Calculated properties

DFT (LDA) run on Ga3NAsSb(100) slab (Imm2), 11.2 Å film finished: density of states within about 0.2 eV of the Fermi level = 0.118 states/eV per atom
DFT-PBEsol run on dhcp FeH (P63/mmc), (11-20) surface, 6.5 Å film finished: density of states within about 0.2 eV of the Fermi level = 0.618 states/eV per atom, spin polarisation near the Fermi level = -47.17 %, largest spin moment on one atom = 2.488 μB
DFT-r2SCAN run on YMnGe, slab model of the (001) surface, about 14 Å thick (on the ordered crystal's own axes), with La for the outermost Y finished: density of states within about 0.2 eV of the Fermi level = 0.766 states/eV per atom, spin polarisation near the Fermi level = -4.42 %, largest spin moment on one atom = 3.306 μB
PBEsol+D3(BJ) run on Ag2Te3(010) slab (Immm), 4.3 Å film finished: density of states within about 0.2 eV of the Fermi level = 0.503 states/eV per atom
v2-sregTM run on CuZn2Al (I4/mmm) finished: density of states within about 0.2 eV of the Fermi level = 0.319 states/eV per atom, mean Fermi velocity = 10.92 10⁵ m/s
r²SCAN+rVV10 run on Ni2Zr3Ge4 (C2/m) finished: density of states within about 0.2 eV of the Fermi level = 0.472 states/eV per atom
DFT (LDA) run on NiSe (R-3m), free-standing 2D crystal, 3 layers finished: density of states within about 0.2 eV of the Fermi level = 0.758 states/eV per atom
mBEEF run on YZr3(0001) slab (P63/mmc), 7.8 Å film finished: density of states within about 0.2 eV of the Fermi level = 1.621 states/eV per atom
DFT-PBEsol run on Mn3Fe (P63/mmc) finished: density of states within about 0.2 eV of the Fermi level = 1.223 states/eV per atom
DFT (LDA) run on TaMn2S6 (C2/m), sheet, 2 layers finished: density of states within about 0.2 eV of the Fermi level = 0.448 states/eV per atom, spin polarisation near the Fermi level = -77.24 %, largest spin moment on one atom = 2.490 μB
DFT (LDA) run on Nb4WMo5 (P4/mmm), (110) surface, 4.5 Å film (remark: doubtful) finished: density of states within about 0.2 eV of the Fermi level = 1.498 states/eV per atom
HSEsol run on CaMg2Zn9(100) slab (C2/m), 8.5 Å film finished: density of states within about 0.2 eV of the Fermi level = 0.305 states/eV per atom
DFT-PBEsol run on YCo2BGe, (100) film, about 7 Å thick (on the ordered crystal's own axes), with Ni for the outermost Co finished: density of states within about 0.2 eV of the Fermi level = 0.617 states/eV per atom
DFT-HSE06 run on Mn2Fe3Pd (C2/m) finished: density of states within about 0.2 eV of the Fermi level = 0.491 states/eV per atom, spin polarisation near the Fermi level = -57.44 %, largest spin moment on one atom = 3.658 μB
MS-PBEl run on Sc5Fe (C2/m), (100) surface, 15.3 Å film finished: density of states within about 0.2 eV of the Fermi level = 1.101 states/eV per atom
DFT (LDA) run on Rh2Ge, slab model of the (100) surface, about 11 Å thick finished: density of states within about 0.2 eV of the Fermi level = 0.883 states/eV per atom
DFT-PBEsol run on V3Mo3Si2 (R32), (10-10) surface, 9.7 Å film finished: density of states within about 0.2 eV of the Fermi level = 0.891 states/eV per atom
vdW-DF2 run on Ta2BP (P63/mmc), (11-20) surface, 8.3 Å film finished: density of states within about 0.2 eV of the Fermi level = 0.585 states/eV per atom
DFT-r2SCAN run on Co2NiAg (P4mm) finished: density of states within about 0.2 eV of the Fermi level = 0.700 states/eV per atom, mean Fermi velocity = 3.932 10⁵ m/s, spin polarisation near the Fermi level = -62.21 %, largest spin moment on one atom = 1.902 μB
DFT-HSE06 run on Ca3Al2Si2 (Immm), (010) surface, 8.9 Å film (remark: doubtful) finished: density of states within about 0.2 eV of the Fermi level = 0.419 states/eV per atom
DFT-PBEsol run on CaPdAuGa2(100) slab (P4/nmm), 4.2 Å film (remark: doubtful) finished: density of states within about 0.2 eV of the Fermi level = 0.333 states/eV per atom
DFT-PBEsol run on Mn2Ge (P-62m), (10-10) surface, 16.7 Å film finished: density of states within about 0.2 eV of the Fermi level = 0.726 states/eV per atom, spin polarisation near the Fermi level = -8.59 %, largest spin moment on one atom = 3.231 μB
HISS run on TiPd2(001) slab (I4/mmm), 17.2 Å film finished: density of states within about 0.2 eV of the Fermi level = 0.601 states/eV per atom
DFT-r2SCAN run on Ti3CoZn2(110) slab (P4/mmm), 8.5 Å film finished: density of states within about 0.2 eV of the Fermi level = 0.605 states/eV per atom, spin polarisation near the Fermi level = 9.53 %, largest spin moment on one atom = 1.600 μB
r²SCAN+rVV10 run on Y2Au2Sn(101) slab (P42/mnm), 10.7 Å film finished: density of states within about 0.2 eV of the Fermi level = 0.574 states/eV per atom
DFT-r2SCAN run on Ag2In(100) slab (Pnma), 11.9 Å film (remark: doubtful) finished: density of states within about 0.2 eV of the Fermi level = 0.354 states/eV per atom
DFT-r2SCAN run on Mg2La3Ag (P4/mmm) finished: density of states within about 0.2 eV of the Fermi level = 0.962 states/eV per atom
DFT-HSE06 run on Ba2Pt4InSn(10-10) slab (P-3m1), 8.0 Å film (remark: doubtful) finished: density of states within about 0.2 eV of the Fermi level = 0.305 states/eV per atom
DFT-HSE06 run on Co2ZnSi(110) slab (P4/mmm), 15.2 Å film finished: density of states within about 0.2 eV of the Fermi level = 0.304 states/eV per atom
r²SCAN+D3(BJ) run on Ti2Te2P (R-3m), sheet, 2 layers finished: density of states within about 0.2 eV of the Fermi level = 0.392 states/eV per atom
r²SCAN+rVV10 run on LaScCu4(10-10) slab (P6/mmm), 11.0 Å film finished: density of states within about 0.2 eV of the Fermi level = 0.701 states/eV per atom
DFT-PBEsol run on Sc3PTe(010) slab (P21/m), 5.8 Å film finished: density of states within about 0.2 eV of the Fermi level = 1.144 states/eV per atom